Computed values

Task: estimate the B2GP-PLYP-D3(BJ)//ωB97X-D3(BJ) result for the gas-phase dissociative ionization e⁻ + Mo(NtBu)2Br → Mo(NtBu)Br⁺ + NtBu + 2 e⁻ (remark: not checked against measurements; spin-contaminated).
Answer: Eth (thermochemical, 0 K) 12.12 eV